{"formula": "diamond cubic Si", "sg": "Fd-3m", "case": "As on Si's site next to interstitial Si, net spin 0 μB at charge +3 and 1 μB at charge +2", "xc": "HISS", "remark": "one charge is never the lowest (negative U); the pair isn't bound at some charges; the carrier changes its orbital on the way; other motions may carry the capture; such barriers missed their lab check, and real ones can be far lower", "Marcus barrier for conduction-band electron capture by the +3 charge state [eV]": 0.37}
{"formula": "4H-CSi", "case": "scandium at the silicon position neighboring a silicon vacancy (ScSi–VSi), hk configuration on Si sites, total magnetic moment 3 μ_B for q = -2 and 2 μ_B for q = -3", "xc": "DD-r2SCAN", "remark": "the same atoms are lower as another defect; the spin is unsure; the pair isn't bound at some charges; such barriers missed their lab check, and real ones can be far lower", "Marcus barrier for conduction-band electron capture by the -2 charge state [eV]": 0.06}
{"formula": "baddeleyite-type HfO2", "case": "strontium at the hafnium position neighboring a lithium interstitial (Sr_Hf–Li_i), total spin moment of 1 μB in the 0 charge state and 0 μB in the -1 charge state, with a metastable structure in the -1 charge state", "xc": "DD-r2SCAN", "remark": "one charge is never the lowest (negative U); from an extrapolated curve; such barriers missed their lab check, and real ones can be far lower", "Marcus barrier for conduction-band electron capture by the 0 charge state [eV]": 2.07}
{"formula": "alpha-quartz SiO2", "sg": "P3221", "case": "Zr on Si's site next to interstitial O, net spin 1 μB at charge -1 and 0 μB at charge -2, in a metastable form at charge -1", "xc": "r²SCAN", "remark": "other motions may carry the capture; such barriers missed their lab check, and real ones can be far lower", "activation barrier for capture of a hole at charge -2, Marcus model [eV]": 0.39}
{"formula": "HfO4Zr", "sg": "No. 7", "case": "sulfur at the oxygen position (SO), O site, 2 Hf + 2 Zr neighbours at a mean 2.19 Å, net moment 1 μB at charge +5 and 0 μB at charge +4, metastable form at charge +4", "xc": "HISS", "remark": "it has rearranged away from the named sites; one charge is never the lowest (negative U); an unsure charge correction; one vibration describes it poorly; a lower structure may be missing; such barriers missed their lab check, and real ones can be far lower", "Marcus barrier for conduction-band electron capture by the +5 charge state [eV]": 1.01}
{"formula": "zinc-blende GaSb", "sg": "F-43m", "case": "vacancy of Sb, net spin 0 μB at charge +1 and 1 μB at charge 0", "xc": "DD-r2SCAN", "remark": "one charge is never the lowest (negative U); the carrier changes its orbital on the way; one vibration describes it poorly; such barriers missed their lab check, and real ones can be far lower", "Marcus barrier for conduction-band electron capture by the +1 charge state [eV]": 0.00, "classical barrier for hole capture at charge state 0 (configuration-coordinate diagram) [eV]": 0.00, "activation barrier for capture of a hole at charge 0, Marcus model [eV]": 0.00}
{"formula": "A-La2O3", "case": "nickel at the lanthanum position (NiLa), total spin moment of 3 μB in the 0 charge state and 2 μB in the -1 charge state", "xc": "DD-r2SCAN", "remark": "such barriers missed their lab check, and real ones can be far lower", "Marcus barrier for conduction-band electron capture by the 0 charge state [eV]": 1.23}
{"formula": "h-BN", "sg": "No. 194", "case": "beryllium at the boron position (BeB), total spin moment of 1 μB in the 0 charge state and 0 μB in the -1 charge state", "xc": "r²SCAN", "remark": "such barriers missed their lab check, and real ones can be far lower", "activation barrier for capture of a hole at charge -1, Marcus model [eV]": 0.12}